Q: What does PBEsol give for MoNiGe [Imma]?
A: The computed band-gap energy is 0.00 eV.

Task: estimate the LDA result for TiNiPd2 [F222].
Answer: volume per atom 13.2 Å^3/atom

Task: estimate the PBEsol result for Ag<sub>2</sub>CoSnS<sub>4</sub> [No. 121] (remark: not the ground state).
Answer: density of states N(E) averaged over approximately E<sub>F</sub> ± 0.2 eV 0.460 states/eV per atom, electron spin polarization in an energy window around E<sub>F</sub> -58.68 % and maximum local spin moment 1.951 Bohr magnetons

Q: What does HSE06 give for Ag<sub>6</sub>Zn [No. 12]?
A: The density of states N(E) averaged over approximately E<sub>F</sub> ± 0.2 eV is 0.248 states/eV per atom.